Simulation summary

Within PBE, a two-dimensional (2D) nanosheet of Ge2PBr (-1.2% uniaxial strain along the shortest lattice vector) is found to have a lateral strain ε_lat (in-plane) of 0.379 %.
Within PBEsol, Cu2TlSe2 (space group I4/mmm) is found to have an average DOS within approximately ±0.2 eV of the Fermi level of 0.448 states/eV per atom.
tetragonal Ir-Cu-Al compound IrCuAl2 (space group #123) was studied in PET-OMat-S (machine-learned potential) (remark: without LO-TO splitting), where its ω_max(Γ) equals 370 cm^-1.
Within LDA, TiGe (space group Fm-3m) (on the lattice of ZrGe) (remark: without LO-TO splitting) is found to have an ω_max(Γ) of 232 cm^-1.